formula  system  method  remark  F 1s binding energy (referenced to the vacuum level of the adsorbate-free surface, calibrated to one measured line) [eV]
bare (10-10) face of GaN  F atom (bonded to Mo, and to Ga of the surface; F-Mo 2.11 Å, F-surface Ga 2.04 Å; one of 2 alike) of intact adsorbed MoF6, adsorbed at an areal density of 1.01/nm²  r2SCAN ΔSCF on r2SCAN+rVV10 geometries  its lab check passed, but had no case like this  689.55